* isolated Sr⁰–Ag⁰ atom pair, lowest potential curve found, separated-atom asymptote set to zero: scalar-relativistic ωB97M-V (remark: not checked against measurements) V(r = 2.2 Å) 1.094 eV, V(r = 2.4 Å) -0.031 eV, V(r = 2.6 Å) -0.620 eV
* diamond-cubic Ge (Fd-3m), Se on Ge's site, charge +1, 1 unpaired electron, no free-carrier scattering, 1e20 defects/cm³: PBEsol (partly with r2SCAN force constants) + T-matrix and Boltzmann transport (remark: the same calculation in r2SCAN missed its lab check on dopants that give free carriers; leaves out scattering by the defect's spin or reorientation; from a small supercell, whose images affect the defect strongly; the host's gap nearly or wholly closes in this functional; sensitive to a small gap between the defect's levels) lattice contribution to thermal conductivity at 300 K including boundary scattering with Lb = 20 nm 6.14 W m⁻¹ K⁻¹, lattice contribution to thermal conductivity at 300 K including boundary scattering with Lb = 100 nm 11.7 W m⁻¹ K⁻¹, lattice contribution to thermal conductivity at 300 K including boundary scattering with Lb = 1000 nm 19.9 W m⁻¹ K⁻¹
* gaseous SiF2(NiPr2), name: (diisopropylamido)difluorosilicon: ωB97M-V//ωB97X-D3(BJ) Si 3s contribution to the hole orbital after ionisation without geometry relaxation 26 %, N 2p contribution to the hole orbital after ionisation without geometry relaxation 26 %, Si 3p contribution to the hole orbital after ionisation without geometry relaxation 25 %, F 2p contribution to the hole orbital after ionisation without geometry relaxation 9 %, C 2p contribution to the hole orbital after ionisation without geometry relaxation 6 %, share of the vertical-ionization hole orbital not accounted for by the isolated atoms' occupied shells 5 %
* non-crystalline InGaZnO4, In atom (bonded to 5 O; to 6 O without the defect; 3.43 Å from the defect) (the lower in coupling of 2 such) at interstitial H (charge -1; as a hydroxyl; nearest metals Zn at 2.4 Å, Zn at 2.4 Å, Zn at 2.4 Å, Zn at 2.9 Å and Zn at 3.0 Å): LAK on r2SCAN geometries (remark: such values missed their lab check, which had only other elements; a learned potential made the glass; metals trap two of the electrons, and in HSE06 such forms are almost never as stable as charge +1; includes a lasting rearrangement of the glass; the sign means little, as η is near 1) ¹¹⁵In NQCC (C_Q) -115 MHz
* α-cristobalite SiO2(101) with a single-silanol density of 4.9 nm⁻², band of the torsion of OH bonded to Si (one mode per cell) at the reacting site after the step O-H* + HfCl4 → O-HfCl3* + HCl, supercell cross-section 1.6 nm²: r2SCAN+rVV10 (remark: such values missed their lab check in r2SCAN+rVV10; the product may have lower forms) harmonic frequency 506 cm-1, harmonic wavenumber with deuterium substituted for hydrogen 368 cm-1
* ZB AlN containing 4.17% magnesium and 4.17% zirconium (cation basis), no applied stress, one SQS realization with cell contents Al44Mg2Zr2N48: r²SCAN (remark: not checked against measurements) lattice constant a 4.410 angstrom
* Sb_Ni substitutional defect 4.4 Å beneath the Ni-terminated (100) surface of δ-Ni2Si, axes chosen so that b < a < c: rev-vdW-DF2 (remark: this method missed its lab check on pure metals; the clean slab may be magnetic; run without spin, though it may be magnetic) Sb_Ni defect formation energy with chemical potentials from gas-phase SbH3 minus 3/2 H2 for Sb and the ferromagnetic elemental solid for Ni 2.25 eV
* single Cr adatom on monolayer MoS2: r2SCAN+rVV10 (remark: this method missed its lab check on metal adatoms) adatom adsorption energy, E_ads = E(slab+atom) − E(slab) − E(atom) -1.370 eV
* BBr3 → BBr2 + Br (gas phase): ωB97M-V//ωB97X-D3(BJ) (remark: not checked against measurements) D_0 4.25 eV
* hexagonal GaN, Zn_i defect, each chemical potential set to the energy per atom of the pure element: r2SCAN with HSE06 band edges (remark: a lower state may be missing; not checked against measurements) defect formation energy at mid-gap 4.21 eV, favoured charge state with the Fermi energy at the middle of the band gap 2 e
* the aqueous cleavage of the Si-N bond of Si(NH2)2F-NHSiH3 (a cluster model of silicon nitride) by OH⁻, 1 further explicit water, etchant at 1 mol/L, associative path: LC-ωPBE-D3(BJ)/SMD//B3LYP-D4 (remark: this method missed its lab check; in ωB97M-V/SMD it lies below a neighboring minimum, so is no barrier from that side; with so few waters the separated reactants lie too high, so the etchant seems too reactive) ΔG of TS2 vs. separated reactants (H transfer, 25 °C) 17.0 kJ mol⁻¹, ΔG(TS3, Si–N cleavage + H transfer) vs. separated reactants at 25 °C 20.2 kJ mol⁻¹
* amorphous indium-gallium oxide (1:5 In:Ga), Ga atom (bonded to 4 O; 3.70 Å from the defect) at an O vacancy (charge 0; the missing O was bonded to 1 In and 2 Ga; nearest metals In at 1.5 Å, Ga at 1.8 Å, Ga at 2.5 Å, Ga at 3.4 Å and Ga at 3.7 Å): HSE06 on r2SCAN geometries (remark: such values missed their lab check; a learned potential made the glass) C_Q (e²qQ/h) of ⁷¹Ga 16.1 MHz
* AuAl (P21/m), Al on Au's site paired with interstitial Au, lowest such form found, cell with β = 92°: r2SCAN + dilute-defect thermodynamics (remark: not checked against measurements) effective formation energy at 300 °C in the stoichiometric crystal 1.98 eV, apparent defect formation energy at 300 °C, 0.2 at.% excess Al 1.55 eV, apparent defect formation energy at 300 °C, 0.2 at.% excess Au 2.53 eV
* gas-phase dissociative ionization e⁻ + As(NMe2) → As + NMe2⁺ + 2 e⁻: CCSD(T)//ωB97X-D3(BJ) (remark: not checked against measurements; a ground state's spin is unsure; the ion is taken intact, though it has a lower isomer) thermodynamic energy threshold E_thr at 0 K 11.04 eV
* the aqueous oxidation of the Ge-Ge bond of GeH2(GeH3)-GeH3 (a cluster model of germanium) by H2O2 with H3O⁺, 3 further explicit waters, etchant at 1 mol/L, its parts already together, one-step oxidation: ωB97M-V/C-PCM//B3LYP-D4 (remark: this method missed its lab check; the change with temperature is unreliable; probably too high, as this functional overestimates saddles with a long O-O bond; ωB97M-V's barriers for Ge and SiGe are far above those from measured etch rates) log10 of the Eyring rate constant per bond (s⁻¹) at 80 °C and 1 M preassociated etchant -9.7
* amorphous In-Ga oxide (In:Ga = 3:1), In atom (bonded to 6 O at 2.11 to 2.34 Å), defect-free, quenched sample 3: LAK on r2SCAN geometries (remark: such values missed their lab check, which had only other elements; a learned potential made the glass) ¹¹⁵In NQCC (C_Q) -159 MHz